{"formula": "Pca2₁ ZrO2 with 9.38% Zn on cation sites, compensated by vacancies on 4.69% of O sites", "case": "stress-free, one Zr29Zn3O61 SQS, homogeneous ferroelectric reversal along the tetragonal-mediated path", "xc": "r2SCAN+rVV10", "remark": "not checked against measurements; the reversed state isn't stable", "barrier to the t-phase [meV per formula unit]": 36.9}
{"formula": "polar orthorhombic (Pca21) ZrO2 with Ca on 9.38% of the cation sites and compensating vacancies on 4.69% of the O sites", "case": "stress-free, one quasi-random Zr29Ca3O61 cell, uniform polarization reversal through the tetragonal structure", "xc": "r2SCAN+rVV10", "remark": "not checked against measurements; the polar phase is strongly distorted; the tetragonal structure is distorted; the reversed state isn't stable", "barrier to the t-phase [meV per formula unit]": 0.3}
{"formula": "polar orthorhombic (Pca21) ZrO2 with Y on 6.25% of the cation sites, Gd on 6.25% of the cation sites and compensating vacancies on 3.12% of the O sites", "case": "stress-free, one quasi-random Zr28Y2Gd2O62 cell, uniform polarization reversal through the tetragonal structure", "xc": "r2SCAN+rVV10", "remark": "not checked against measurements; a more distorted form of the stress-free polar phase is lower; the reversed state isn't stable", "barrier to the t-phase [meV per formula unit]": 4.7}
{"formula": "ZrO2 (polar orthorhombic, No. 29) doped with Al and Nb on 12.5% and 12.5% of the cation sites respectively", "case": "stress-free, one Zr24Al4Nb4O64 SQS, homogeneous ferroelectric reversal along the tetragonal-mediated path", "xc": "r2SCAN+rVV10", "remark": "not checked against measurements; the tetragonal structure is distorted; the reversed state isn't stable", "barrier to the t-phase [meV per formula unit]": 7.0}
{"formula": "Pca2₁ ZrO2 with 3.12% Ba on cation sites, compensated by vacancies on 1.56% of O sites", "case": "stress-free, one Zr31BaO63 SQS, homogeneous ferroelectric reversal along the tetragonal-mediated path", "xc": "HSE06 on r2SCAN+rVV10 geometries", "remark": "not checked against measurements; the reversed state isn't stable", "barrier to the t-phase [meV per formula unit]": 33.3}
{"formula": "Pca2₁ HfO2 with 18.8% Fe on cation sites, compensated by vacancies on 4.69% of O sites", "case": "stress-free, one Hf26Fe6O61 SQS, homogeneous ferroelectric reversal along the tetragonal-mediated path", "xc": "HSE06 on r2SCAN+rVV10 geometries", "remark": "not checked against measurements; the tetragonal structure is distorted; the reversed state isn't stable", "barrier to the t-phase [meV per formula unit]": 26.0}
{"formula": "Pca21-phase Hf0.5Zr0.5O2 doped with 12.5% La and 6.25% Ti (cation-site basis) and containing 3.12% compensating O vacancies (O-site basis)", "case": "stress-free, one Hf13Zr13La4Ti2O62 SQS, homogeneous ferroelectric reversal along the tetragonal-mediated path", "xc": "HSE06 on r2SCAN+rVV10 geometries", "remark": "not checked against measurements; the tetragonal structure is distorted; the reversed state isn't stable", "barrier to the t-phase [meV per formula unit]": 33.9}
{"formula": "Pca2_1 Hf0.5Zr0.5O2:V with 12.5% V and 3.12% charge-compensating vacancies, both on the cation sublattice", "case": "stress-free, one Zr14Hf13V4O64 SQS, homogeneous ferroelectric reversal along the tetragonal-mediated path", "xc": "r2SCAN+rVV10", "remark": "not checked against measurements; the tetragonal structure is distorted; the reversed state isn't stable", "barrier to the t-phase [meV per formula unit]": 17.1}
{"formula": "polar orthorhombic (Pca21) ZrO2 with Sm on 18.8% of the cation sites and compensating vacancies on 4.69% of the O sites", "case": "stress-free, one quasi-random Zr26Sm6O61 cell, uniform polarization reversal through the tetragonal structure", "xc": "HSE06 on r2SCAN+rVV10 geometries", "remark": "not checked against measurements; the polar phase is strongly distorted; the reversed state isn't stable", "barrier to the t-phase [meV per formula unit]": 0.9}
{"formula": "Pca2₁ ZrO2 with 6.25% Ga on cation sites, compensated by vacancies on 1.56% of O sites", "case": "stress-free, one Zr30Ga2O63 SQS, homogeneous ferroelectric reversal along the tetragonal-mediated path", "xc": "HSE06 on r2SCAN+rVV10 geometries", "remark": "not checked against measurements; the reversed state isn't stable", "barrier to the t-phase [meV per formula unit]": 9.8}
{"formula": "polar orthorhombic (Pca21) HfO2 with Al on 12.5% of the cation sites and compensating vacancies on 3.12% of the O sites", "case": "stress-free, one quasi-random Hf28Al4O62 cell, uniform polarization reversal through the tetragonal structure", "xc": "r2SCAN+rVV10", "remark": "not checked against measurements; a more distorted form of the stress-free polar phase is lower; the tetragonal structure is distorted; the reversed state isn't stable", "barrier to the t-phase [meV per formula unit]": 16.1}
{"formula": "polar orthorhombic (Pca21) Hf0.5Zr0.5O2 with Mg on 3.12% of the cation sites and compensating vacancies on 1.56% of the O sites", "case": "(111) film at +3% biaxial strain, one quasi-random Zr16Hf15MgO63 cell, uniform polarization reversal through the tetragonal structure", "xc": "HSE06 on r2SCAN+rVV10 geometries", "remark": "not checked against measurements; the tetragonal structure is distorted; the reversed state isn't stable", "barrier to the t-phase [meV per formula unit]": 20.0}